r²SCAN gives interstitial H (charge -1) in amorphous InGaZnO4 of low density (4.75 g/cm³) (remark: not checked against measurements; a learned potential made the glass; with the core hole its sign may differ; some sites aren't minima in HSE06; some sites include a lasting rearrangement of the glass; most sites probably have a lower form) a 1σ dispersion of the initial-state O 1s binding energy shift among 32 sites, averaged per site over O within 4 Å of the defect, relative to the same atoms without the defect of 0.12 eV.
r²SCAN predicts that interstitial H (charge -1; with two electrons trapped on metals) in amorphous multicomponent oxide with In, Ga and Zn cations in a mole ratio of 5:1:6 (remark: not checked against measurements; a learned potential made the glass; with the core hole its sign may differ; most sites may ionize in a larger cell; some sites aren't minima in HSE06; most sites include a lasting rearrangement of the glass; most sites are probably less stable than at charge +1) has a 1σ scatter in the initial-state O 1s XPS binding-energy shift among 31 sites, each averaged over the O within 4 Å of the defect other than hydroxyl O, relative to the same atoms without it of 0.07 eV.